- PtTe [R-3m, No. 166], +1.5% biaxial strain parallel to (0001): DFT (PBE) density of states within about 0.2 eV of the Fermi level 0.494 states/eV per atom, mean Fermi velocity 7.656 10⁵ m/s
- Ag2NiSn [Pm, No. 6]: DFT (PBEsol) mean distance from the Ni site to its 12 nearest neighbours 2.826 Å
- SnGeS2, two-dimensional (2D) nanosheet: DFT (PBEsol) theoretical smallest direct gap 1.548 eV
- ZnGaAlO4 [R3m], +2.25% shear strain between [11-20] and [1-100]: DFT (PBEsol) (remark: doubtful) hole mass (harmonic mean over directions) 1.260 m_e